DFT results

1. Pt2Pd5 in C2/m, (001) surface, 12.2 Å film: BEEF-vdW work function 5.09 eV